DFT results

## wurtzite AlN [#186], Li_Al–Ge_Al pair, charge 0, spin 1/2, about Cs symmetry, nucleus: N with 4 Al at 1.89 to 1.91 Å, 2.88 Å from the atom with the most spin, mean of 2 alike
HSE06 hybrid DFT results
principal ¹⁴N hyperfine value (smallest in size): 1.02 MHz
principal ¹⁴N hyperfine value (middle in size): 1.06 MHz
principal ¹⁴N hyperfine value (largest in size): 8.56 MHz
core-polarization part of the isotropic ¹⁴N hyperfine coupling: -2.33 MHz